When La2Ag2SiZn in P3m1 is calculated with r2SCAN, the electronic density of states near the Fermi level (within about 0.2 eV) is 0.825 states/eV per atom, the isotropically averaged Drude plasma energy is 3.146 eV, the intraband plasma frequency ω$_p$ (E ∥ ab) is 3.197 eV, the free-carrier plasma energy in the c direction is 3.042 eV, the direction-averaged ρλ is 16.82 10⁻¹⁶ Ω m² and the ρλ figure of merit for basal-plane transport is 18.35 10⁻¹⁶ Ω m². We ran PBEsol on tetragonal ordered IrIn$_{0.5}$Ga$_{0.5}$ in No. 123 and found that its electronic density of states near the Fermi level (within about 0.2 eV) is 0.311 states/eV per atom, its G$_{Hill}$ is 79.12 GPa, its Hill Young's modulus E$_H$ is 211.8 GPa, its elastic constant C$_{11}$ is 360.8 GPa, its elastic constant C$_{12}$ is 118.7 GPa and its elastic constant C$_{13}$ is 181.2 GPa.